Al on Hf's site in a stack of amorphous HfO2 between TiN(001) electrodes with 5.2 more O per nm², 5.6 Å from the electrode's outer plane at interface 1, in the amorphous HfO2, at a site bonded to 7 O, 8.6×10¹³ per cm² by r²SCAN (remark: one site in one model; includes a wider rearrangement of the stack; not checked against measurements) → defect formation energy, Fermi level at that of the electrode, fcc Al and hcp Hf references 2.49 eV